Calculated properties

GaGeO3 [P-31m, No. 162] by r²SCAN => conduction-band effective mass 0.29 m_0
IrPO4 [I41md, No. 109] by PBEsol => conduction-band effective mass 0.60 m_0
Cd2MgBeTeSe3 [Cm, No. 8] by r²SCAN => conduction-band effective mass 0.17 m_0
ZnAlBiTe (zinc aluminum bismuth telluride) [R3m, No. 160] by LDA (remark: doubtful: the gap is so narrow that the bands may be inverted) => conduction-band effective mass 0.02 m_0